First-principles data

formula; system; method; remark; adsorption energy of H by HSE06+D4 [eV]
alpha-SrAl2O4; (10-1) face; the study of adsorption in HSE06+D4 (starting from r2SCAN's structures); at this coverage; 0.739